Calculated properties

HSE predicts that Si replacing Sr in tausonite (strontium titanium oxide) (remark: the perfect host is probably unstable at 0 K) has a shortest Si–O separation, defect charge +2 of 1.63 Å, an off-centre displacement of the Si atom at charge +2 of 1.34 Å, a shortest Si–O separation, defect charge 0 of 1.81 Å and an off-centre displacement of the Si atom at charge 0 of 0.93 Å. HSE predicts that Si replacing Y in cubic yttrium(III) oxide (space group Ia-3) (on the 24d site with 6 O neighbours at a mean 2.28 Å) (remark: this charge state isn't settled) has a shortest Si–O separation, defect charge +1 of 1.69 Å, an off-centre displacement of the Si atom at charge +1 of 0.35 Å, a shortest Si–O separation, defect charge -2 of 1.72 Å and an off-centre displacement of the Si atom at charge -2 of 1.10 Å. HSE predicts that Si replacing O in ferroelectric lithium metatantalate (space group R3c) has a shortest Si–O separation, defect charge +6 of 1.79 Å, an off-centre displacement of the Si atom at charge +6 of 3.26 Å, a shortest Si–O separation, defect charge +4 of 1.82 Å, an off-centre displacement of the Si atom at charge +4 of 2.02 Å, a shortest Si–O separation, defect charge +2 of 1.70 Å and an off-centre displacement of the Si atom at charge +2 of 1.07 Å. r²SCAN predicts that Si replacing Hf in baddeleyite-type hafnium dioxide has a shortest Si–O separation, defect charge -2 of 1.78 Å and an off-centre displacement of the Si atom at charge -2 of 0.47 Å. DD-RSH-CAM gives Si replacing O in tungstic oxide (WO3) (space group P2_1/c) (on the 4e site with 2 W neighbours at a mean 1.97 Å) (remark: this charge state isn't settled) a shortest Si–O separation, defect charge +4 of 1.61 Å, an off-centre displacement of the Si atom at charge +4 of 1.42 Å, a shortest Si–O separation, defect charge +3 of 1.61 Å and an off-centre displacement of the Si atom at charge +3 of 1.36 Å. r²SCAN gives Si replacing O in hexagonal lanthanum(III) oxide (space group P-3m1) (on the 2d site with 4 La + 3 O neighbours at a mean 2.60 Å) a shortest Si–O separation, defect charge +6 of 1.62 Å, an off-centre displacement of the Si atom at charge +6 of 0.80 Å, a shortest Si–O separation, defect charge +4 of 1.70 Å, an off-centre displacement of the Si atom at charge +4 of 0.79 Å, a shortest Si–O separation, defect charge 0 of 1.79 Å and an off-centre displacement of the Si atom at charge 0 of 1.22 Å. HSE gives Si replacing Hf in ordered Hf0.5Zr0.5O2 (space group Cmmm) (remark: this charge state isn't settled) a shortest Si–O separation, defect charge +4 of 1.60 Å, an off-centre displacement of the Si atom at charge +4 of 0.78 Å, a shortest Si–O separation, defect charge +3 of 1.62 Å, an off-centre displacement of the Si atom at charge +3 of 0.68 Å, a shortest Si–O separation, defect charge 0 of 1.86 Å and an off-centre displacement of the Si atom at charge 0 of 0.00 Å. r²SCAN predicts that the Si interstitial in rutile (titanium(IV) oxide) has a shortest Si–O separation, defect charge +4 of 1.61 Å and a shortest Si–O separation, defect charge +3 of 1.62 Å. r2SCAN+rVV10 predicts that Si on Sn's site in alpha-SnO (space group P4/nmm) has a shortest Si–O separation, defect charge +1 of 1.78 Å and an off-centre displacement of the Si atom at charge +1 of 0.63 Å. DD-RSH-CAM gives the Si interstitial in zirconium oxide (ZrO2) (space group P4_2/nmc) a shortest Si–O separation, defect charge +4 of 1.62 Å. DD-RSH-CAM predicts that Si replacing Ba in tetragonal perovskite barium titanium oxide (remark: the perfect host is probably unstable at 0 K) has a shortest Si–O separation, defect charge +2 of 1.67 Å, an off-centre displacement of the Si atom at charge +2 of 1.54 Å, a shortest Si–O separation, defect charge +1 of 1.77 Å, an off-centre displacement of the Si atom at charge +1 of 1.27 Å, a shortest Si–O separation, defect charge 0 of 1.78 Å and an off-centre displacement of the Si atom at charge 0 of 1.02 Å. HSE gives Si replacing Be in wurtzite beryllium monoxide a shortest Si–O separation, defect charge 0 of 1.71 Å, an off-centre displacement of the Si atom at charge 0 of 0.39 Å, a shortest Si–O separation, defect charge -2 of 1.84 Å, an off-centre displacement of the Si atom at charge -2 of 0.50 Å, a shortest Si–O separation, defect charge -4 of 1.82 Å and an off-centre displacement of the Si atom at charge -4 of 0.48 Å. r²SCAN predicts that Si on O's site in rhombohedral YOF (space group R-3m) (remark: this charge state isn't settled) has a shortest Si–O separation, defect charge +6 of 1.62 Å, an off-centre displacement of the Si atom at charge +6 of 2.42 Å, a shortest Si–O separation, defect charge +2 of 1.79 Å, an off-centre displacement of the Si atom at charge +2 of 1.74 Å, a shortest Si–O separation, defect charge +1 of 1.79 Å and an off-centre displacement of the Si atom at charge +1 of 1.67 Å. HSE gives Si replacing O in B-tantalum(V) oxide (on the 4e site with 2 Ta neighbours at a mean 1.91 Å) a shortest Si–O separation, defect charge -2 of 1.79 Å and an off-centre displacement of the Si atom at charge -2 of 1.41 Å. r²SCAN gives Si replacing Al in rhombohedral lanthanum aluminum oxide a shortest Si–O separation, defect charge +1 of 1.81 Å and an off-centre displacement of the Si atom at charge +1 of 0.00 Å. DD-RSH-CAM predicts that Si replacing O in C-type dysprosium(III) oxide (remark: this charge state isn't settled) has a shortest Si–O separation, defect charge +6 of 1.60 Å, an off-centre displacement of the Si atom at charge +6 of 2.35 Å, a shortest Si–O separation, defect charge +5 of 1.61 Å, an off-centre displacement of the Si atom at charge +5 of 2.41 Å, a shortest Si–O separation, defect charge +4 of 1.65 Å and an off-centre displacement of the Si atom at charge +4 of 2.37 Å. HSE predicts that Si replacing Ga in α-gallia has a shortest Si–O separation, defect charge +1 of 1.77 Å and an off-centre displacement of the Si atom at charge +1 of 0.12 Å.